Calculated properties

According to r2SCAN+D3(BJ), Sc2Ca2O5 in No. 12 has an electron effective mass m* of 0.87 mₑ.
According to r2SCAN meta-GGA, VCu2LiSe4 in No. 111 (remark: doubtful) has an electron effective mass m* of 2.67 mₑ.
At the SevenNet-l3i5 (machine-learned potential) level, LuInAl2O6 in P-3m1 shows a lowest Γ-point phonon frequency excluding acoustic modes (imaginary reported as negative) of 84.89 cm^-1.
At the HISS level, Ga3Mg6Si2Ge in No. 5 (-1.6% isotropic strain within the (001) plane) shows a V/N of 19.0 A^3/atom.
According to r2SCAN+SOC, AlGa2InSb4 in No. 12 has an electronic DOS in a window of about ±0.2 eV centered on the Fermi energy of 0.463 states/eV per atom.
According to PET-OMat-S (machine-learned potential), AlNbTi2C2 in No. 186 has a stiffness matrix element C44 of 125.5 GPa, a Poisson's ratio (Hill) of 0.206, a speed of sound (longitudinal, polycrystalline) of 8.061 km/s, an isotropic aggregate VS of 4.904 km/s and a Debye temperature derived from elastic moduli of 684.8 K.
At the DFT (PBEsol) level, hafnium oxide in No. 29 (under an applied pressure of 5 GPa) shows a lowest Γ-point phonon frequency excluding acoustic modes (imaginary reported as negative) of 129.3 cm^-1, a Tr(κL)/3 at 300 K of 14.86 W m-1 K-1 and a directionally averaged lattice thermal conductivity at 300 K without isotope scattering of 14.92 W m-1 K-1. Experimentally, HfO2 (phase not stated) at ambient pressure has a thermal conductivity of 1.14 W/(m K) (298 to 698 K).
According to PBE0, BiCdBa2As in No. 36 has a theoretical band gap of 0.95 eV.
According to HSE12s, TiIr3 in Pm-3m (on the lattice of TiNi3) has an electronic DOS in a window of about ±0.2 eV centered on the Fermi energy of 0.365 states/eV per atom and an average electron speed at the Fermi level of 7.696 10⁵ m/s.
At the DFT-LDA level, InAlCdGeSbAs3 in No. 1 shows a V/N of 25.9 A^3/atom.
According to HSE06 hybrid DFT, ZnMg5Se in No. 123 has a V/N of 22.3 A^3/atom.
At the HSEsol level, InCdCa2 in No. 123 shows a theoretical band gap of 0.00 eV.
According to HSE06 hybrid DFT, Pb6CdSe7 in I4/mmm has a theoretical direct gap Eg,dir of 0.944 eV.
At the RPA@r2SCAN level, Co3SnGe2 in No. 191 shows a heat of formation of -0.14 eV per atom.
At the r2SCAN meta-GGA level, B4AlSb3As2 in No. 44 (+1.5% uniaxial strain parallel to [001]) shows an electronic DOS in a window of about ±0.2 eV centered on the Fermi energy of 0.061 states/eV per atom, an elastic strain energy of 1.834 meV per atom and an axial stress under uniaxial loading (tensile positive) of 2.189 GPa.
According to r2SCAN meta-GGA, ZnCdMg2Se3S in No. 38 has a V/N of 25.1 A^3/atom.